crystal; symmetry; method; maximum local magnetic moment [μB]; net magnetization [T]; spin polarization ratio at the Fermi energy (absolute value) [%]; energy by which FM order is favored over the best competing order [meV per magnetic atom]
CuMn2F9; P-3m1; r²SCAN+U; 3.08; 0.43; 100; 15